First-principles data

Crystal; Space group; System; Theory; Remark; Specific surface energy [J/m^2]; experiment
YCu; Pm-3m; (110) surface, 4.8 Å film; DFT-r2SCAN; doubtful: it includes the strain energy of another functional's geometry; 1.13; -
orthorhombic cadmium copper germanide (CdCuGe); Ima2; (010) surface plane, 6.3 Å thin film; PET-MAD-S 1.6 (machine-learned potential); -; 0.67; -
tetragonal iridium(IV) oxide; P4_2/mnm; (100) surface plane, 6.7 Å thin film; vdW-DF-cx; doubtful: it includes the strain energy of another functional's geometry; 2.42; -
rhombohedral ordered AlP0.5As0.5; R3m; (11-20) surface plane, 17.7 Å thin film; PBEsol+D3(BJ); doubtful: it includes the strain energy of another functional's geometry; 1.15; -
tetragonal strontium nickel germanide (SrNi2Ge2); I4/mmm; (100) surface plane, 6.2 Å thin film; DFT-PBE; doubtful: it includes the strain energy of another functional's geometry; 0.99; -
TaNbW3; I4mm; (110) surface, 6.8 Å film; MACE-MPA-0 (machine-learned potential); -; 2.91; -
α-Bi2O3; P21/c; (100) surface, 10.8 Å film; DFT (LDA); doubtful: it includes the strain energy of another functional's geometry; 0.78; -
zinc-blende ZnSe; F-43m; (110) surface plane, 17.9 Å thin film; MS2; doubtful: it includes the strain energy of another functional's geometry; 0.39; surface energy 0.6 J/m² ((110) face, fracture energy, fracture experiments)